Simulation summary

a dielectric-dependent hybrid + SOC predicts that the β-Al₀.₇₅In₀.₂₅GaO₃–β-Al₀.₅In₀.₅GaO₃ heterointerface on a (010) β-Al₀.₅In₀.₅GaO₃ substrate (remark: this method failed a lab check: barrier for holes) has a VBO (first layer relative to the second layer) of -0.147 eV.
r2SCAN+rVV10 predicts that ZnSnF₆(01-12) covered by V₃B₂(100) (remark: this method failed a lab check: work of separation) has a W_sep of 2.79 J/m².
r²SCAN gives BiNbO4 [Pnna] a B0 of 88 GPa.
r2SCAN+rVV10 gives Fm-3m CaS(100) on Fm-3m SrF2(110) a W_sep of 0.895 J/m², a shortest nearest-neighbor distance across the interface of 2.48 Å and an interface dipole barrier of 1.97 eV.
r2SCAN+rVV10 gives NiAs-type NiTe [P63/mmc] a mass density of 8.59 g/cm³, an E_hull (compound itself excluded from the hull) of 35 meV/atom, an E_coh of 3.88 eV per atom and a D(EF) of 0.65 per eV per atom. Experiment gives it a density of 8.47 g/cm³ (imgreite, calculated from X-ray cell) and a cohesive energy of 660 kJ/mol (heats of formation).
r2SCAN+rVV10 gives Si(110) covered by MgF₂(100), fit 2 a W_sep of 0.655 J/m², a shortest nearest-neighbor distance across the interface of 1.73 Å and an interface dipole barrier of -0.956 eV.
r2SCAN+rVV10 gives VS₄(11-1) covered by PbI₂(0001) [4H polytype] a W_sep of 0.203 J/m², a shortest nearest-neighbor distance across the interface of 3.66 Å and an interface dipole barrier of -0.0115 eV.
r2SCAN+rVV10 gives Al₅C₃N(0001) covered by BaAg₂(011) (remark: this method failed a lab check: work of separation) a W_sep of 0.678 J/m².
r2SCAN+rVV10 predicts that Cu₃Ge(100) covered by Zr(10-10), fit 2 has a W_sep of 3.38 J/m², a shortest nearest-neighbor distance across the interface of 2.53 Å and a contact potential difference of -0.741 eV.
HSE06 + SOC gives Al0.1875Ga0.8125N/In0.1875Al0.5Ga0.3125N on Al0.1875Ga0.8125N(10−10) (remark: this method failed a lab check: barrier for holes) a VBO (first layer relative to the second layer) of 0.0423 eV.
r2SCAN+rVV10 gives R-3m Th3N4(0001) on I-42d CdSiAs2(110) a W_sep of 1.07 J/m², a shortest nearest-neighbor distance across the interface of 1.72 Å and an interface dipole barrier of -1.01 eV.
HSE06 + SOC gives Hg0.25Mg0.75S0.375Se0.3125Te0.3125/In0.1875Al0.8125As0.375Sb0.625 on GaSb(110) a VBO (first layer relative to the second layer) of -1.23 eV, a theoretical bandgap of the first layer of 1.86 eV and a theoretical bandgap of the second layer of 1.45 eV.
r2SCAN+rVV10 predicts that BaAl₂O₄(10-10) covered by CdCN₂(01-12), fit 2 has a W_sep of 1.40 J/m², a shortest nearest-neighbor distance across the interface of 1.85 Å and an interface dipole barrier of -0.210 eV.
r²SCAN predicts that the Cd/amorphous HfSiO₄ interface (remark: a learned potential made the glass; this method failed a lab check: effective work function on HfO₂) has an effective metal work function of 4.04 eV.
r2SCAN+rVV10 predicts that Pnma NiSi(011) on Pnma LaAsTe(001) has a shortest nearest-neighbor distance across the interface of 2.50 Å and an interface dipole barrier of 1.01 eV.
r2SCAN+rVV10 gives Fm-3m Pt(100) on P63cm YInO3(10-10) (remark: this method failed a lab check: work of separation) a W_sep of 1.80 J/m².
r2SCAN+rVV10 with HSE06 band edges gives P4/nmm BaHfN2(001) on Fd-3m Ge(110), fit 2 a VBO (film relative to the substrate) of -0.506 eV and a CBO (film relative to the substrate) of 0.965 eV.
r²SCAN gives AlCuNi [Cmcm, #63] a modulus of rigidity of 65 GPa and a tensile modulus of 173 GPa.
r2SCAN+rVV10 with HSE06 band edges predicts that GaSb(110) on a Xe(110) substrate has a VBO (film relative to the substrate) of 3.77 eV and a CBO (film relative to the substrate) of -2.58 eV.
r2SCAN+rVV10 gives HfN(100) covered by YAg(100) a W_sep of 2.21 J/m², a shortest nearest-neighbor distance across the interface of 2.60 Å and a contact potential difference of 1.23 eV.
r2SCAN+rVV10 predicts that Pm-3m NbRh3(110) on Cc Cu2GeS3(010) (remark: this method failed a lab check: work of separation) has a W_sep of 3.28 J/m².
r2SCAN+rVV10 predicts that Mo(100) covered by YP(100) has a W_sep of 2.69 J/m², a shortest nearest-neighbor distance across the interface of 2.47 Å and a contact potential difference of -0.00910 eV.
r2SCAN+rVV10 predicts that Fm-3m Cu(110) on Fm-3m Rb2TeCl6(110) has a shortest nearest-neighbor distance across the interface of 2.24 Å and an interface dipole barrier of 0.594 eV.
r2SCAN+rVV10 with HSE06 band edges gives 1L-HfSe₂ on a RhTe₂ electrode (remark: this method failed a lab check: a barrier's change between two contacts, against spectra) an electron Schottky barrier of 0.338 eV and a hole Schottky barrier of 0.799 eV.